Calculated properties

| compound | space group | theory | remark | result | measured |
|---|---|---|---|---|---|
| lithium gallium hydride | Cmcm | DFT-HSE06 | - | calculated minimum direct band gap 6.30 eV; calculated E$_{g}$^SOC 5.67 eV | - |
| BaSi6N8 | Imm2 | GW (G0W0@r2SCAN) | - | calculated minimum direct band gap 5.63 eV; Z$_{VBM}$ 0.79; QP weight at the CBM 0.83; calculated E$_{g}$^SOC 5.23 eV; calculated minimum vertical band gap in the presence of SOC 5.63 eV | - |
| ZnMnP$_{2}$O$_{7}$ | P$\bar{1}$ | DFT-HSE06 | - | calculated minimum direct band gap 5.12 eV | - |
| zinc thioaluminate | P$\bar{4}$2m | DFT-HSE06 | - | calculated minimum direct band gap 4.08 eV; calculated E$_{g}$^SOC 4.06 eV | ZnAl2S4 (layered hexagonal): band gap 4.36 eV |
| Pm$_{2}$Br$_{5}$ | P2$_{1}$/m | DFT-HSE06 | 4f levels left out | calculated minimum direct band gap 1.09 eV | - |
| BaYAgTe$_{3}$ | P2$_{1}$/m | DFT-HSE06 | - | calculated minimum direct band gap 1.25 eV; calculated E$_{g}$^SOC 1.02 eV; calculated minimum vertical band gap in the presence of SOC 1.06 eV | - |
| NaCu2HfCl8 | P-1 | DFT-HSE06 | - | calculated minimum direct band gap 1.02 eV; calculated E$_{g}$^SOC 1.02 eV | - |
| Fr$_{2}$K$_{5}$O$_{2}$Br$_{3}$ | I4/mmm | DFT-HSE06 | - | calculated minimum direct band gap 2.16 eV; calculated E$_{g}$^SOC 2.14 eV; calculated minimum vertical band gap in the presence of SOC 2.14 eV | - |
| Na$_{4}$CeO$_{4}$ | C2/m | DFT-r2SCAN | - | calculated minimum direct band gap 2.58 eV | - |
| GaS$_{2}$BrO$_{8}$ | C2/m | DFT-HSE06 | - | calculated minimum direct band gap 3.99 eV; calculated E$_{g}$^SOC 3.97 eV | - |
| gamma-selenium dioxide | - | DFT-HSE06 | - | calculated minimum direct band gap 5.28 eV; calculated E$_{g}$^SOC 5.11 eV | - |
| MgAl2GeN4 | I-42m | GW (G0W0@r2SCAN) | - | calculated minimum direct band gap 5.37 eV; Z$_{VBM}$ 0.79; QP weight at the CBM 0.82; calculated E$_{g}$^SOC 5.37 eV; calculated minimum vertical band gap in the presence of SOC 5.37 eV | - |